Computed values

HSE06 hybrid DFT run on monoclinic MgZnAl2GeTe3 (Pc) finished: volume per atom = 29.0 A^3/atom
r²SCAN+U run on orthorhombic Ga3CrO6 (Amm2) finished: net magnetic moment μ = 0.00 μB/atom
DD-r²SCANH run on tetragonal SmOI (P4/nmm) (remark: 4f levels left out) finished: Eg^dir − Eg (DD-r2SCANH) = 0.25 eV
r2SCAN meta-GGA run on orthorhombic MgGa4GeP6 (C222) finished: bulk modulus K = 82 GPa
r²SCAN+rVV10 run on monoclinic NaLiSn2N2 (Cm), (10-1) surface (remark: may be polar) finished: surface energy = 0.86 J m-2
r²SCAN+rVV10 run on tetragonal KInTe2 (P-4m2) finished: crystallographic density Dx = 3.99 g/cm³, signed distance to the hull of all other phases (positive above) = 176 meV per atom, cohesive energy Ec = 2.85 eV/atom
r2SCAN meta-GGA run on triclinic La10Bi8O27 (P1) finished: bulk modulus K = 62 GPa
G0W0@r²SCAN (with r²SCAN's spin-orbit coupling added) run on tetragonal CsIn2AsSe2 (P-4m2) finished: computed direct QP gap (G₀W₀+SOC) = 1.69 eV, computed Eg,dir − Eg (G0W0+SOC) = 0.00 eV
r²SCAN+rVV10 run on monoclinic Ba10CuB5N12 (C2/m), point defect v_Ba[0] (remark: unsure) finished: vacancy-induced Δμ_tot = 0.00 Bohr magnetons
a learned potential, on slabs that it relaxed and DFT didn't run on hexagonal CsNa2SrPd6B2 (P6/mmm), face: (0 0 1) finished: Wulff-averaged surface energy from slabs optimized by a machine learning interatomic potential without DFT relaxation = 0.67 J m-2, percentage area of the dominant form in the equilibrium habit, from slabs optimised with a machine-learned interatomic potential and not DFT = 49 %, equilibrium morphology flatness from MLFF-optimised slabs without DFT re-optimisation = 2.11, equilibrium morphology elongation (slabs optimised with an ML potential, not with DFT) = 1, Wulff particle sphericity Ψ (surface slabs relaxed by a machine-learning force field, not DFT) = 0.81, area fraction of {001} facets in the Wulff shape (MLIP-relaxed slabs, no DFT relaxation) = 49 %
r2SCAN meta-GGA run on corundum-type In2O3, (11-20) surface finished: surface energy = 1.52 J m-2
r2SCAN meta-GGA run on NiP (Pbca) finished: formation energy = -0.47 eV/atom
r2SCAN meta-GGA run on rhombohedral Sr3Bi2O6 (R-3) finished: crystallographic density Dx = 6.41 g/cm³, signed distance to the hull of all other phases (positive above) = 54 meV per atom, cohesive energy Ec = 4.68 eV/atom
r²SCAN+rVV10 run on orthorhombic Rb2CuAlAs2 (Ibam) finished: volume per atom = 24.9 A^3/atom
r²SCANh run on rhombohedral NiFeCrSnO6 (R3) finished: net magnetic moment μ = 0.00 μB/atom
r2SCAN meta-GGA run on hexagonal Hf3N (P6_322), (0001) surface finished: surface energy = 2.42 J m-2